We ran r2SCAN+rVV10 on the reaction Ru(chd)(CO)3 → C9H7O3Ru* + H* (by C-H scission; Ru(chd)(CO)3 = tricarbonyl(1,3-cyclohexadiene)ruthenium) at a full inhibitor layer of ethanol (bound by EtOH → C2H5O* + ½ H2; 5.7 per nm²) on clean (0001) surface of ruthenium (1.57 nm² cell) (remark: an unconfirmed saddle; the inhibitors move aside, over an unknown barrier) and found that its d_TS(C–H), reacting atoms is 1.84 angstrom, its d_TS(H–Ru), reacting atoms is 1.95 angstrom and its d_TS(C–Ru), reacting atoms is 3.34 angstrom.